First-principles data

[HSE06-D3(BJ)//r2SCAN+rVV10] mono-Cl-terminated Si(100)-(2×1) (one Cl bonded to each dimer atom), etch step (*Ge)2SiCl2 → the surface without it + SiCl2(g) (SiCl2 leaving; once the site has reacted with 1 Cl2; Ge in place of three of the site's Si neighbours), 1.18 nm² cell (remark: not checked against measurements; includes the strain of a crowded layer): reaction energy to the adsorbed products, before desorption = 1.17 eV
[r2SCAN-D4//ωB97X-D3(BJ)] gas-phase electron-impact dissociative ionization e + ReH₃ → ReH₂⁺ + H + 2e (remark: not checked against measurements; a ground state's spin is unsure): reaction threshold energy from thermochemistry at 0 K = 10.23 eV
[r2SCAN] Be,O-codoped wurtzite Al₀.₆₇Sc₀.₃₃N with 8.33% of the cation sites occupied by Be and 8.33% of the anion sites by O, stress-free, one quasi-random Al28Sc16Be4N44O4 cell, uniform polarization reversal through the layered hexagonal structure (remark: the same calculation in r2SCAN+rVV10 missed its lab check; real films switch at far lower fields): intrinsic coercive field from the maximum slope of the switching path, forward = 12.9 MV/cm, ideal coercive field from the steepest point of the switching energy profile, backward = 13.6 MV/cm
[r2SCAN+rVV10] a free-standing (101) film of 8 cation layers cut from polar orthorhombic (Pca21) ZrO2, polar axis c, 1×2 cell, with 3 × (OH⁻ added on the positive face and H⁺ added on the negative face) per 74 Å² cell (remark: not checked against measurements): layer-averaged cation Bader charge (cation layer 1, numbered from the positive face of the polarisation) = 2.63 e, layer-averaged cation Bader charge (cation layer 2, numbered from the positive face of the polarisation) = 2.66 e, layer-averaged cation Bader charge (cation layer 3, numbered from the positive face of the polarisation) = 2.68 e, layer-averaged cation Bader charge (cation layer 4, numbered from the positive face of the polarisation) = 2.68 e, layer-averaged cation Bader charge (cation layer 5, numbered from the positive face of the polarisation) = 2.68 e, layer-averaged cation Bader charge (cation layer 6, numbered from the positive face of the polarisation) = 2.67 e